calcium tin nitride (Ca4Sn2N) [No. 141], C_N, 1/4 substitution by HSE12s → density of states N(E) averaged over approximately EF ± 0.4 eV 0.382 states/eV per atom
intermetallic W5Mo3 [No. 25], W_Mo^0 (next to 4 Mo and 4 W), 32-atom simulation cell by OFR2 → density of states N(E) averaged over approximately EF ± 0.4 eV 0.519 states/eV per atom
Ru3Ir2Co [P-3m1] by WC → density of states N(E) averaged over approximately EF ± 0.4 eV 1.086 states/eV per atom, spin polarization near the Fermi level -5.21 %, highest spin magnetic moment among all atomic sites 1.241 μ_B
Hf6TiC5N2 [No. 8] by DFT-r2SCAN → density of states N(E) averaged over approximately EF ± 0.4 eV 0.181 states/eV per atom
intermetallic CaZnIn [No. 157], Ga_Zn, 1/9 substitution by DFT-HSE06 → density of states N(E) averaged over approximately EF ± 0.4 eV 0.432 states/eV per atom
TiCu2Al [Fm-3m], Ga substituting for Ti, 1 in 8 by r²SCAN+SOC → density of states N(E) averaged over approximately EF ± 0.4 eV 0.387 states/eV per atom
niobium molybdenum chromium nitride (Nb2MoCrN4) [No. 12] by r²SCAN+rVV10 → density of states N(E) averaged over approximately EF ± 0.4 eV 0.190 states/eV per atom, highest spin magnetic moment among all atomic sites 2.386 μ_B
Ti2MoC2Si [P3m1], neutral Mo-on-Ti antisite (site 3 of 4), 48-atom cell by DFT-PBEsol → density of states N(E) averaged over approximately EF ± 0.4 eV 0.422 states/eV per atom
intermetallic HfIr2Ga [No. 69] by DFT-PBEsol → density of states N(E) averaged over approximately EF ± 0.4 eV 0.236 states/eV per atom, Hill shear modulus 95.58 GPa, Hill-averaged Young's modulus 253.0 GPa, isotropic Poisson ratio (VRH) 0.324, polycrystalline longitudinal elastic wave velocity vl 4.633 km s⁻¹, vt (polycrystal) 2.366 km s⁻¹
In8Bi4Se3S [C222] by HISS → density of states N(E) averaged over approximately EF ± 0.4 eV 0.251 states/eV per atom
zirconium gallium selenide (ZrGaSe) [No. 129], Se_Ga^0, 24-atom simulation cell by DFT (LDA) → density of states N(E) averaged over approximately EF ± 0.4 eV 0.339 states/eV per atom
Hf2ZrTi5N8 [R3m], C substituting for N (site 2 of 8), 12.5% C by DFT-r2SCAN → density of states N(E) averaged over approximately EF ± 0.4 eV 0.361 states/eV per atom